Simulation summary

At the r²SCAN+rVV10 level, anatase TiO2 with 4 Ti replaced by Si in a supercell of 8 formula units (one special quasirandom structure, stress-free, space group P2221) (remark: not checked against measurements) shows a ⟨Si–X⟩ bond length of 1.793 Å, a shortest Si–X bond (X = any bonded atom) of 1.745 Å, a Si-site ECoN of 5.9, a maximum atomic displacement of Si relative to its ideal position of 0.15 Å, a ⟨Ti–X⟩ bond length of 1.922 Å and a shortest Ti–X bond (X = any bonded atom) of 1.883 Å.

According to r²SCAN+rVV10, wurtzite SiC, 180° domain wall, (31-40) wall plane (IDB* structure, kink-kink separation 3.5 cells, kink-mediated wall motion using the existing kinks, ε_biax = -4% (⊥ polar axis)) has a mean bond distance around Si atoms in the domain interior of 1.840 Å, an average length of the bonds formed by Si at the domain boundary of 1.827 Å and an average Si bond length in the activated state for wall propagation of 1.824 Å.